Calculated properties

Compound	Symmetry	Case	Functional	Remark	Result	measured
gas-phase reaction WF6 + Si(NH2)4 → W(NHSi(NH2)3)F5 + HF	-	second reactant: a molecular model of an amino group; surface modeled: silicon nitride	ωB97X-D3(BJ)	-	length of the newly formed W–N bond in the first product 1.90 Å; Mayer bond order of the first product's new tungsten–nitrogen bond 1.41; partial atomic charge (Hirshfeld) on W in product 1 0.91 e; H-F distance (new bond, second product) 0.93 Å; Mayer bond order of the new H-F bond in the second product 0.97	-
monoclinic tungsten pentachloride	No. 12	-	RPBE//rev-vdW-DF2	not checked against measurements; open d shells are described poorly without a U	ΔHf -0.76 eV/atom	formation enthalpy = -515 kJ/mol, or -0.89 eV/atom (298 K)
amorphous InGaZnO4 (cooled at 3 K/ps)	-	In atom (bonded to 6 O; 3.88 Å from the defect) at an O vacancy (charge 0; the missing O was bonded to 2 In and 1 Ga; nearest metals Ga at 1.5 Å, In at 1.8 Å, In at 2.4 Å, Zn at 3.2 Å and Zn at 3.2 Å)	HSE06 on r2SCAN geometries	such values missed their lab check, which had only other elements; a learned potential made the glass	¹¹⁵In quadrupolar coupling constant C_Q -223 MHz	-
bare Ru(0001) surface	-	(cyclopentadienyl)trimethoxohafnium adsorbed on a full inhibitor layer of acetylacetone (enol) (bound by Hacac → C5H7O2* + ½ H2; 2.5 per nm²), lateral cell area: 1.57 nm²	transition-state theory on optB88-vdW//r2SCAN+rVV10	not checked against measurements; with estimated vibrations	Arrhenius desorption activation energy of the intact molecule at 250 °C 0.93 eV; log10 of the first-order rate constant for molecular desorption in s⁻¹ at 150 °C 7.3; log10 of the first-order rate constant for molecular desorption in s⁻¹ at 250 °C 9.4; log10 of the first-order rate constant for molecular desorption in s⁻¹ at 350 °C 10.8	-
an O vacancy near the interface of amorphous Al2O3 on amorphous In3GaZn2O8	-	6.7 Å into the amorphous In3GaZn2O8 from interface 2, at a site bonded to 4 In	HSE	one site in one model; the defect moves or rebonds away from this site	total spin magnetisation in charge state +2 0.00 μB; minimum indium–indium separation across the vacancy in the +2 charge state 3.31 Å	-
dissociation of adsorbed MoOCl₄ into MoCl₄* and O* on Si-terminated Mo₅Si₃(110)	-	-	harmonic transition-state theory on r2SCAN+rVV10//rev-vdW-DF2	the same calculation in rev-vdW-DF2 missed its lab check on barriers; a bond is so stretched that an adsorbate may be little more than its pieces; it probably has a faster way to split; further bonds break past the saddle	300 °C reverse rate constant per site at unit coverages, log10(k/s⁻¹) 0.5	-
FeSi-type ruthenium monosilicide	No. 198	boron incorporated on the silicon sublattice	HSE06 + a hydrogenic model with r2SCAN's band mass	an unsure finite-size correction; a level near a band edge may be too shallow; spin-orbit coupling matters here, and is left out; this method missed its lab check	(0/-) charge transition level above the VBM 0.00 eV; (0/-) charge transition level below the CBM 0.75 eV	-
pristine Mo(110)	-	F atom (in C4F4; bonded to C, and to Mo of the surface; one of 2 alike) of reacted hexafluorobutadiene (split into C4F4 (on Mo) and 2 × F (on Mo)), coverage 0.89 × 10¹⁴ cm⁻²	r2SCAN on r2SCAN+rVV10 geometries	other products may be lower	F Bader charge (ground state) -0.64 e; final-state Bader charge of F, including the core-hole charge -0.01 e; Bader electron gain ΔN of the adsorbate in response to core ionization (overestimates the transferred charge) 0.64; max–min spread in initial-state F 1s chemical shifts among like atoms 0.15 eV	-
the gas-phase ligand exchange TiF4 + SiH3N(CH3)2 → Ti(N(CH3)2)F3 + SiH3F	-	-	transition-state theory with Eckart tunneling on CCSD(T)//ωB97X-D3(BJ)	not checked against measurements; overstated, as the saddle lies below the reactants; its basis overbinds saddles with such heavy atoms, so the barrier is probably too low	log₁₀ of the rate coefficient in cm³ molecule⁻¹ s⁻¹ at 100 °C in the high-pressure limit -14.3; log₁₀ of the rate coefficient in cm³ molecule⁻¹ s⁻¹ at 200 °C in the high-pressure limit -14.5; log₁₀ of the rate coefficient in cm³ molecule⁻¹ s⁻¹ at 300 °C in the high-pressure limit -14.6; log₁₀ of the rate coefficient in cm³ molecule⁻¹ s⁻¹ at 400 °C in the high-pressure limit -14.6	-
Pca2_1 ZrO₂ (001) slab in vacuum (6 cation layers)	-	c as polar axis, both surfaces F-substituted, each with 1 × (2 F for one O) per 27 Å², P+ and P− faces as cut	r2SCAN on r2SCAN+rVV10 geometries	not checked against measurements; the film left that phase as it relaxed, and what it became depends on the search; rough, as the bare film leaves this phase	surface reaction energy for HF on the bare film, per O swapped for 2 F with H₂O eliminated (negative if downhill) -3.078 eV	-
Ta at the coincidence interface of Cu(111) with bcc Ta(110)	-	one solute per 0.78 nm² of interface, lattice-matched at 14:10 surface cells with a 10.2° twist, mismatch strain of 3.1% and -2.7% taken up by Ta	GGA-PBEsol	not checked against measurements; an idealized interface, with no sites tried inside the Ta	segregation energy at the most stable site, relative to a substitutional site in bulk Cu (negative = favorable segregation) -0.70 eV	-
gas-phase reaction PH2Br → PH2 + Br	-	-	ωB97M-V//PBE0-D3(BJ)	-	bond dissociation energy at 298 K (as an enthalpy) 265.7 kJ mol⁻¹; Gibbs free energy of reaction at 298 K and 1 bar 230 kJ mol⁻¹; Gibbs free energy of reaction at 500 K and 1 bar 205 kJ mol⁻¹; Gibbs free energy of reaction at 700 K and 1 bar 181 kJ mol⁻¹	-
ZrO₂ in the tetragonal P42/nmc phase with 12.5% aluminum and 6.25% molybdenum substitution on the cation sublattice	-	zero external stress, random alloy modelled by one Zr₂₆Al₄Mo₂O₆₄ SQS	DFT-LDA	not checked against measurements; the tetragonal cell is distorted, and is tetragonal only on average	min(apc, bpc, cpc) 4.992 Å; intermediate pseudocubic lattice parameter 5.005 Å; longest pseudocubic axis 5.147 Å	-
Si₃H₈ on Si-terminated TaSi₂(101̄2) with 9.2 Cl atoms per nm² preadsorbed	-	simulation cell of 1.53 nm² in the surface plane	optB88-vdW//rev-vdW-DF2	the same calculation in rev-vdW-DF2 missed its lab check on clean surfaces; the surface itself rearranges; it may split as it lands; may include a further rebuilding of the surface; the layer is metastable	ΔE_ads (negative for stable adsorption) -0.54 eV	-
a-InGaZnO (In:Ga:Zn = 2:3:1)	-	O atom (bonded to 1 In and 2 Ga; 3.03 Å from the defect) at interstitial H (charge +1; as a hydroxyl; nearest metals Ga at 2.4 Å, In at 2.4 Å, Zn at 2.5 Å, Ga at 2.6 Å and Ga at 2.9 Å)	r²SCAN	such values missed their lab check; a learned potential made the glass	electric quadrupole coupling constant C_Q of the O-17 nucleus 5.80 MHz; electric field gradient asymmetry parameter 0.50	-
third saddle point along the reaction coordinate for Si–O cleavage by H₂PO₄⁻ in water (SiO₂ modeled as a Si(OSiH₃)F₂-OSiH₃ cluster)	-	3 further explicit waters, etchant at 1 mol/L, associative path; at this point: H transfer	ωB97M-V/SMD//B3LYP-D4	-	Si(central)–O(leaving) Wiberg index 0.42; IAO charge on the central Si atom 1.90 e; IAO-derived partial atomic charge on the O being displaced -0.87 e	-
OH-terminated amorphous Al₂O₃ (7.2 OH nm⁻²)	-	reaction O-[C3H9Si]* + MoO2Cl2 → O-MoOCl2(O[C3H9Si])* at a full inhibitor layer of (dimethylamino)trimethylsilane (bound by SiMe3(NMe2) + H* → SiC3H9* + C2H7N; 2.7 per nm²), less one molecule per cell,, lateral cell area: 1.11 nm²	r2SCAN+rVV10	not checked against measurements; one patch of a glass that a learned potential made; the slab has a lower form	reaction energy before product desorption, relative to the separated reactants -1.32 eV	-
gas-phase electron-impact dissociative ionization Si(O)H + e⁻ → O⁺ + SiH + 2e⁻	-	-	ωB97M-V//ωB97X-D3(BJ)	not checked against measurements	minimum energy thermochemically required for the reaction at 0 K 19.76 eV	-
dual cation-doped m-Hf₀.₅Zr₀.₅O₂ (P21/c) with Al on 6.25% and Ce on 3.12% of cation sites and charge-compensating vacancies on 1.56% of O sites	-	zero external stress, random alloy modelled by one Zr₁₅Hf₁₄Al₂CeO₆₃ SQS	r2SCAN+rVV10	-	lattice parameter β of the monoclinic cell 99.0 deg; unit-cell volume per cation site 34.46 Å^3	-
gaseous SnH3F	-	name: fluorotrihydridotin	binary-encounter-Bethe (BEB) theory on Hartree-Fock orbitals with an ωB97M-V threshold	not checked against measurements	12 eV total electron ionisation (EI) cross-section 0.00923 Å²; 15 eV total electron ionisation (EI) cross-section 0.706 Å²; 20 eV total electron ionisation (EI) cross-section 2.02 Å²; 30 eV total electron ionisation (EI) cross-section 3.96 Å²; 50 eV total electron ionisation (EI) cross-section 5.40 Å²; 70 eV total electron ionisation (EI) cross-section 5.69 Å²	-
rutile TiO2 with 1 Nd for Ti and 1 F for O in 8 formula units	-	lowest arrangement found, stress-free, space group P1	r2SCAN+rVV10	not checked against measurements; the rutile cell is partly reconstructed	effective number of nearest neighbors around Nd 6; maximum displacement of neodymium atoms from their ideal sites 0.48 Å; maximum displacement of oxygen atoms from their ideal sites 0.52 Å; maximum displacement of fluorine atoms from their ideal sites 0.28 Å	-
Ge–Si bond oxidation in Ge(OH)₂F-SiH₃ (SiGe cluster model) by aqueous H₂O₂	-	3 additional explicit water molecules, 1 M etchant, stepwise oxidation	PBE0-D3(BJ)/SMD//B3LYP-D4	this method missed its lab check; the change with temperature is unreliable; ωB97M-V's barriers for Ge and SiGe are far above those from measured etch rates	log10 of the Eyring rate constant per bond (s⁻¹) at 80 °C and 1 M etchant 2.0	-
gaseous CuH(hfac)	-	name: (hexafluoroacetylacetonato)hydridocopper	binary-encounter-Bethe (BEB) theory on Hartree-Fock orbitals with an ωB97M-V threshold	not checked against measurements; Hartree-Fock's electronic state may differ from DFT's	100 eV total electron ionisation (EI) cross-section 17.2 Å²; 200 eV total electron ionisation (EI) cross-section 16.0 Å²; 500 eV total electron ionisation (EI) cross-section 10.8 Å²; 1000 eV total electron ionisation (EI) cross-section 6.93 Å²	-
cubic carbon	No. 227	C primary knock-on atom (PKA), 4 C nearest neighbours, 184-atom supercell at 0 K, initial velocity ~3° from [1̄1̄1̄] and 69° from the vector to one of those neighbours, aimed to miss the C atom 4.6 Å ahead by 0.2 Å	r2SCAN molecular dynamics	-	maximum PKA displacement at a recoil energy of 32.6 eV 2.79 Å; maximum PKA displacement at a recoil energy of 35.7 eV 4.19 Å	-